HSE predicts that chalcopyrite cadmium tin arsenide has a volume of 28.3 Å³/atom.
r²SCAN predicts that rhombohedral AgSbSi (R3m, No. 160) has a volume of 28.5 Å³/atom.
MS2 gives MgCd3S4 (P-43m) (-1.6% biaxial strain in the (001) plane) a volume of 24.4 Å³/atom.
r2SCAN+SOC predicts that hexagonal NScZr (P-6m2, No. 187) (-0.75% biaxial strain in the (11-20) plane) has a volume of 15.7 Å³/atom.